one NH3 molecule on free-standing graphene with a six-atom hole (one ring) whose 6 rim atoms are replaced by O | rev-vdW-DF2 on r2SCAN+rVV10 geometries (remark: r2SCAN+rVV10 missed its lab check on the few such cases measured; partly strain, at r2SCAN+rVV10's lattice constant) | ΔETS for permeation (vs. free gas) 0.321 eV | permeation barrier from the physisorbed state 0.52 eV
one NH3 molecule on free-standing monolayer h-BN with a ten-atom hole (two fused rings) whose 8 rim atoms each carry one H, the relaxed defect's two sides differ, and one is called the upper | HSE06-D3(BJ) on r2SCAN+rVV10 geometries (remark: r2SCAN+rVV10 missed its lab check on the few such cases measured; a lower path may be missing; partly strain, at r2SCAN+rVV10's lattice constant) | ΔETS for permeation (vs. free gas) 0.051 eV | barrier to pass through the sheet from its physisorption well on the upper side 0.337 eV